Compound & Space group & Functional & Result \\
\hline
rhombohedral YBiTe3 & R3m & r²SCAN+rVV10 & rate of change of the band gap with pressure -83.5 meV/GPa; calculated hydrostatic deformation potential of the gap (dE_g/dlnV) 2.49 eV; calculated hydrostatic deformation potential of the lowest direct gap (dE/d ln V) 2.14 eV; bulk modulus (K) 29.8 GPa \\
monoclinic Ag3(PO4)2 & P2_1/c & DFT (r2SCAN) & rate of change of the band gap with pressure 35.8 meV/GPa; calculated hydrostatic deformation potential of the gap (dE_g/dlnV) -2.74 eV; calculated hydrostatic deformation potential of the lowest direct gap (dE/d ln V) -2.86 eV; fractional change in magnetic moment per fractional change in volume -1.06; bulk modulus (K) 76.5 GPa \\
Cr2P5O16 & P2/c & r²SCAN+U & μ_Cr 2.12 μB \\
monoclinic Y2PtSn & P2_1/m & DFT (r2SCAN) & yttrium 4d density of states at the Fermi energy per eV per yttrium atom 0.27; platinum 5d density of states at the Fermi energy per eV per platinum atom 0.076; tin 5s density of states at the Fermi energy per eV per tin atom 0.009; tin 5p density of states at the Fermi energy per eV per tin atom 0.24 \\
SrPtPuO6 & P-31c & DFT (r2SCAN) & size of the spin moment per plutonium atom with spin-orbit interaction included 1.95 μB; net spin moment with SOC 1.90 μB per formula unit \\
WRhIr4 & Cmmm & DFT (r2SCAN) & avg. Bader charge (W) 1.35 e; avg. Bader charge (Rh) -0.15 e; avg. Bader charge (Ir) -0.30 e \\
SnSbP2 & R-3m & DFT (r2SCAN) & bulk modulus B_0 80 GPa \\
monoclinic Y2HfZrAs4 & P2/m & DFT (r2SCAN) & C44 88.0 GPa; C55 87.7 GPa; C66 66.9 GPa; C15 -30.1 GPa; C25 29.9 GPa; C35 -0.2 GPa \\